tungsten triselenide (WSe3) (P-421m) was studied in GFN1-xTB (tight binding) (remark: doubtful: it relaxed to a cell whose proportions differ from the given one's by over 8%), where its calculated smallest direct gap equals 0.862 eV. A 2D form of Cr2F3Cl3 (+2.4% in-plane uniaxial strain perpendicular to the shortest lattice vector, other dimensions fixed) was studied in DFT (PBE), where its net magnetic moment equals 0.75 μB per atom.